DFT results

| Formula | Space group | Case | Method | Remark | Result |
|---|---|---|---|---|---|
| gas-phase conversion of Ta(CH₃)₃Cl₂ to Ta(NH₂NH)(CH₃)₂Cl₂ via protonolysis by N₂H₄ with release of CH₄ | - | - | ωB97M-V//ωB97X-D3(BJ) | this method missed its lab check on transition metals' reaction enthalpies | reaction enthalpy at 298 K -156.6 kJ/mol; Gibbs energy of reaction at 100 °C and 1 bar -144.0 kJ/mol; Gibbs energy of reaction at 200 °C and 1 bar -141.4 kJ/mol; Gibbs energy of reaction at 300 °C and 1 bar -138.9 kJ/mol; Gibbs energy of reaction at 400 °C and 1 bar -136.5 kJ/mol |
| bare cubic TaN(100), distorted | - | S atom (bonded to Ta of the surface) of reacted SF4 (split into S (on Ta) and 4 × F (on Ta)), coverage 0.65 per nm² | RPBE ΔSCF on r2SCAN+rVV10 geometries | its lab check passed, but had no case like this; the thin slab distorts; the surface is metastable, as it has a lower form; the slab is probably too thin, so it may be 0.4 eV off; other products may be lower | core-level S 2p3/2 binding energy (from the Fermi level, calibrated to one measured line) 160.82 eV |
| clean cobalt (0001) surface | - | reaction H2O → OH* + H* (dissociative adsorption), 0.84 nm² surface cell | r2SCAN+rVV10 | - | Bader charge of the reacting O atom at the transition state -1.18 e; Bader charge of the reacting H atom at the transition state 0.22 e |
| wurtzite-structure Zn₀.₆₇Mg₀.₃₃O with 8.33% cation-site occupancy by gallium and 4.17% charge-compensating metal-site vacancies | - | no applied stress, one SQS realization with cell contents Zn₂₆Mg₁₆Ga₄O₄₈, uniformly poled (one domain) | r2SCAN | not checked against measurements | elastic constant C11 195 GPa; elastic constant C12 110 GPa; elastic constant C13 97 GPa; elastic constant C33 151 GPa; elastic constant C44 42 GPa |
| InGaZnO₄ (amorphous, quench rate = 3 K/ps) | - | O atom (bonded to 3 In at 2.08 to 2.13 Å), no defects, quench #6 | r2SCAN | such values missed their lab check; a learned potential made the glass | quadrupole coupling C_Q of ¹⁷O 4.53 MHz; field-gradient asymmetry η 0.89 |
| gas-phase dissociative ionization e⁻ + PdF(acac) → Pd(acac)⁺ + F + 2 e⁻ | - | acac: acetylacetonato | B2GP-PLYP-D3(BJ)//ωB97X-D3(BJ) | not checked against measurements | thermochemical threshold energy at 0 K 10.95 eV |
| amorphous mixed oxide of indium, gallium and zinc in the atomic proportions 4:1:1 | - | In atom (neighbours O at 2.13, 2.16, 2.20, 2.25 and 2.28 Å; H at 1.78 Å; nearest metal In at 3.21 Å; 1.78 Å from the defect) at an O vacancy holding two H (charge 0; as two H on metals; the missing O was bonded to 3 In; nearest metals In at 2.1 Å, In at 2.2 Å, In at 2.2 Å, In at 3.0 Å and In at 3.4 Å) | HSE06 on r2SCAN geometries | such values missed their lab check, which had only other elements; a learned potential made the glass | quadrupole coupling C_Q of ¹¹⁵In -293 MHz; field-gradient asymmetry η 0.48 |
| cubic ruthenium monoaluminide (RuAl) | Pm-3m, no. 221 | Hf solute, chemical-potential range limited by precipitation of the pure elements or by vacancies forming spontaneously, without other compounds as competing phases | PBEsol on r2SCAN geometries | the same calculation in r2SCAN missed its lab check; this route is in doubt | equilibrium activation energy of diffusion by Ru vacancies, from its most stable site (Ru-rich) 5.92 eV; equilibrium activation energy of diffusion by Al vacancies, from its most stable site (Ru-rich) 5.90 eV; equilibrium activation energy of diffusion by Ru vacancies, from its most stable site (Al-rich) 2.75 eV; equilibrium activation energy of diffusion by Al vacancies, from its most stable site (Al-rich) 7.74 eV |
| regular Si atom (as a self-trapping site) near the interface of amorphous HfO2 on amorphous SiO2 | - | layer: amorphous SiO₂, distance from interface 1: 2.9 Å, bonded atoms: 4 O | TASK | one site in one model; one charge is only metastable; a nearby site is lower; not converged with the cell's size; the same calculation in HSE06 missed its lab check | transition level above valence band of amorphous HfO2 (0/-2) 5.88 eV; transition level above valence band of amorphous HfO2 (-1/-2) 5.79 eV |
| amorphous mixed oxide of indium, gallium and zinc in the atomic proportions 1:3:6 | - | Zn atom (bonded to 4 O at 1.97 to 2.09 Å), no defects, quench #8 | HSE06 on r2SCAN geometries | such values missed their lab check; a learned potential made the glass | quadrupole coupling C_Q of ⁶⁷Zn 18.0 MHz |
| aluminium nitride (AlN) | - | C_{N}-Ti_{Al} associate, charge 0, atom: Ti with 1 C at 1.90 Å and 3 N at 1.96 Å, part of the defect | r2SCAN ΔSCF | such values missed their lab check, which had only other elements | core-level Ti 2p binding-energy shift (relative to Ti on Al's site at charge +1) -1.53 eV; initial-state part of the Ti 2p shift (relative to Ti on Al's site at charge +1) -1.47 eV; final-state (screening) part of the Ti 2p shift (relative to Ti on Al's site at charge +1) -0.06 eV |
| mono-Br-terminated Ge(111), one Br per top-layer Ge | - | etch step (*Ge)3GeBr + HF(g) → (*Ge)3GeF + HBr(g) (HF replacing Br), 1.25 nm² surface cell | HSE06-D3(BJ)//r2SCAN+rVV10 | r2SCAN+rVV10 missed its lab check on barriers; a higher saddle may lie on the way | activation barrier (from the adsorbed state) 1.66 eV; transition-state energy (relative to the separated reactants) 1.49 eV; reverse barrier (from the adsorbed products) 1.09 eV |